formula, functional, G [GPa], E [GPa], ν, crystallographic density D_x [g cm⁻³], hydrostatic bulk modulus [GPa], universal elastic anisotropy (A_U), lab value
NaCl-type InTe, r2SCAN+rVV10, 15.6, 42.3, 0.36, 6.79, 49.5, 0.28, bulk modulus 69.7 GPa (6-coordinate); InTe (I4/mcm): density 6.29 g/cm³ (298 K)